First-principles data

InOCl (space group Pmmn) by HSE06 → calculated energy gap 4.0 eV
B3Se2S3I (space group P21/m) by HSE06 → calculated energy gap 1.8 eV
tetragonal Sn2SrBaN4 (space group I-4) by HSE06 → calculated energy gap 2.3 eV
tetragonal Si (space group I-42d), spin polarization neglected by PBE → calculated energy gap 0.8 eV [measured: Si (phase not stated): band gap = 1.1 eV (indirect, bulk)]
monoclinic HfMgK2S4 (space group P2/m) by HSE06 → calculated energy gap 2.3 eV
tetragonal AuCsICl2 (space group I4/mmm) by HSE06 → calculated energy gap 1.5 eV
rhombohedral SnAu3Na2 (space group R-3m) by r2SCAN → calculated energy gap 0.0 eV
tetragonal Na7O2Cl3 (space group I4/mmm) by HSE06 → calculated energy gap 3.6 eV
tetragonal Ta2SrNa2O7 (space group I4/mmm) by r2SCAN+rVV10 → calculated energy gap 2.7 eV
cubic MoSCl (space group F-43m) by HSE06+D3 → calculated energy gap 1.9 eV
monoclinic SnRhTlBr6 (space group C2) by HSE06 → calculated energy gap 2.1 eV
Cs2Ni3Sb4 (space group Cmcm) by HSE06 → calculated energy gap 0.0 eV